Computed values

* SiHCl3 on Co/Si-terminated CoSi(100) with 7.7 preadsorbed O atoms/nm², 1.17 nm² cell: optB88-vdW//rev-vdW-DF2 (remark: the same calculation in rev-vdW-DF2 missed its lab check on clean surfaces; the surface itself rearranges; the layer rearranges into a lower form than its reference; an adsorbed state may be short-lived; it may split as it lands; the layer has a lower arrangement that the search missed) adsorption energy, with more negative values meaning stronger binding -0.92 eV
* CF2 on Si0.5Ge0.5(100) with Si–OH and Ge–H on every dimer, arranged on alternate sides of the row, coverage 0.82 per nm², intact: ωB97M-V//r2SCAN+rVV10 (remark: not checked against measurements; one random arrangement of the alloy; at best metastable, as a reacted form is lower in r2SCAN+rVV10) E_ad (negative values indicate attraction to the surface) 0.22 eV
* Sn(NMe2)4 adsorbed on α-cristobalite SiO2(101) with 4.9 single silanols per nm², coverage 0.61 per nm², intact: HSE06-D3//r2SCAN+rVV10 (remark: the same calculation in r2SCAN+rVV10 missed its lab check) E_ad (negative values indicate attraction to the surface) -1.37 eV
* HfCl4 on wurtzite ZnO(0001) fluorinated with 5.6 nm⁻² bridging F, coverage 0.92 per nm², intact: ωB97M-V//r2SCAN+rVV10 (remark: not checked against measurements; the slab has an unscreened polarization field; a bond of the surface opens) E_ad (negative values indicate attraction to the surface) -3.04 eV
* SiHMe3 adsorbed on bare Si(100), with buckled dimers (p(2×2)), coverage 0.85 per nm², intact: RPBE-D3//r2SCAN+rVV10 (remark: the same calculation in r2SCAN+rVV10 missed its lab check) E_ad (negative values indicate attraction to the surface) -0.73 eV
* BH2OH_ads on molybdenum (321): RPBE//rev-vdW-DF2 (remark: the same calculation in rev-vdW-DF2 missed its lab check) adsorption energy, with more negative values meaning stronger binding -1.27 eV, formation energy referenced to gas-phase BH3, H2O and H2 -2.58 eV
* HfF4 on clean Cu(111), coverage 1.14 per nm², intact: r2SCAN+rVV10 (remark: this method missed its lab check) E_ad (negative values indicate attraction to the surface) -0.65 eV
* WOF2 adsorbed on Si-terminated tetragonal WSi2(112): RPBE//rev-vdW-DF2 (remark: the same calculation in rev-vdW-DF2 missed its lab check; some starts fell apart, so it may be short-lived) adsorption energy, with more negative values meaning stronger binding -2.39 eV, E_form using solid W and HF, H2O and H2 gases as references -1.24 eV
* Al(CH3CH(CH2)CH3)3 adsorbed on Al/Ni-terminated NiAl(110) precovered with 1.8 (Cp) per nm², 1.64 nm² cell: rev-vdW-DF2 (remark: this method missed its lab check on clean surfaces; an adsorbed state may be short-lived) adsorption energy, with more negative values meaning stronger binding -1.06 eV
* IrI3 adsorbate on IrSi(011) with Si termination, indexed with axes b < a < c: optB88-vdW//rev-vdW-DF2 (remark: the same calculation in rev-vdW-DF2 missed its lab check) adsorption energy, with more negative values meaning stronger binding -5.15 eV, formation energy referenced to solid Ir and gas-phase HI and H2 -3.42 eV
* cyclo-CH2CH2CH2CH2CH2CH2CHCH adsorption structure on Rh(111): rev-vdW-DF2 (remark: this method missed its lab check) adsorption energy, with more negative values meaning stronger binding -1.69 eV, formation energy (reference species: CH4(g), H2(g)) 5.17 eV
* SiMe3(NMe2) adsorbed on a free monolayer of WSe2, coverage 0.66 per nm², intact: ωB97M-V//r2SCAN+rVV10 (remark: not checked against measurements) E_ad (negative values indicate attraction to the surface) -0.66 eV
* Al(Me-amd)(C2H5)2 on Al3Sc(111), mixed Al/Sc termination, Me-amd: N,N'-dimethylacetamidinate: RPBE//rev-vdW-DF2 (remark: the same calculation in rev-vdW-DF2 missed its lab check) adsorption energy, with more negative values meaning stronger binding 0.47 eV, E_form using solid Al and CH4, NH3 and H2 gases as references 8.03 eV
* benzene adsorbed on hydroxylated monoclinic ZrO2(-111), with 4.5 bridging OH per nm², coverage 0.75 per nm², intact: r2SCAN+rVV10 (remark: not checked against measurements) E_ad (negative values indicate attraction to the surface) -0.78 eV
* CH3CHCH2 on the N/Ti-terminated (100) surface of TiN: r2SCAN+rVV10//rev-vdW-DF2 (remark: the same calculation in rev-vdW-DF2 missed its lab check) adsorption energy, with more negative values meaning stronger binding -0.65 eV, formation energy (reference species: CH4(g), H2(g)) 2.52 eV
* NH3 adsorbed on the Ir(111) surface precovered with 5.8 × 10^14 NH/cm², 1.03 nm² cell: RPBE//rev-vdW-DF2 (remark: the same calculation in rev-vdW-DF2 missed its lab check on clean surfaces) adsorption energy, with more negative values meaning stronger binding -0.04 eV, coverage-induced change in adsorption energy from the clean surface (positive if weaker) 0.70 eV
* acetylacetone (enol) adsorbed on bare bixbyite In2O3(111), coverage 0.56 per nm², intact: r2SCAN+rVV10 (remark: at best metastable, as a reacted form is lower in r2SCAN+rVV10) E_ad (negative values indicate attraction to the surface) -1.83 eV
* Hf(NEt2)4 adsorbed on Ru(0001), with a full layer of H in fcc hollows, coverage 0.63 per nm², intact: vdW-DF2 (remark: not checked against measurements; at best metastable, as a reacted form is lower in r2SCAN+rVV10) E_ad (negative values indicate attraction to the surface) -1.04 eV
* ClF3 adsorbed on bare anatase TiO2(101), coverage 0.86 per nm², intact: HSE06-D3//r2SCAN+rVV10 (remark: not checked against measurements; at best metastable, as a reacted form is lower in r2SCAN+rVV10) E_ad (negative values indicate attraction to the surface) -0.79 eV
* SiCl3OC(CH3)(CHC(CH3)(O)) on the Si-termination of CoSi2(111): rev-vdW-DF2 (remark: this method missed its lab check; a lower, chelated state may have been missed) adsorption energy, with more negative values meaning stronger binding -1.24 eV, formation energy referenced to gas-phase CH4, H2O, SiH4, HCl and H2 1.26 eV
* HCN* on Si-terminated Mo5Si3(110): optB88-vdW//rev-vdW-DF2 (remark: the same calculation in rev-vdW-DF2 missed its lab check) adsorption energy, with more negative values meaning stronger binding -1.55 eV, formation energy referenced to gas-phase CH4, NH3 and H2 1.54 eV
* adsorbed CH3C(CH2)CH3 on the Al-terminated γ-TiAl(110) surface: r2SCAN+rVV10//rev-vdW-DF2 (remark: the same calculation in rev-vdW-DF2 missed its lab check; the slab's lower magnetic state isn't used) adsorption energy, with more negative values meaning stronger binding -0.56 eV, formation energy (reference species: CH4(g), H2(g)) 3.14 eV
* SiI3CH3/C54-TiSi2(111) (Si-terminated): r2SCAN+rVV10//rev-vdW-DF2 (remark: the same calculation in rev-vdW-DF2 missed its lab check) adsorption energy, with more negative values meaning stronger binding -0.66 eV, formation energy w.r.t. CH4(g) + SiH4(g) + HI(g) + H2(g) -2.70 eV
* SiMe2Cl2 adsorbed on a free monolayer of MoS2, coverage 0.72 per nm², intact: ωB97M-V//r2SCAN+rVV10 (remark: not checked against measurements) E_ad (negative values indicate attraction to the surface) -0.47 eV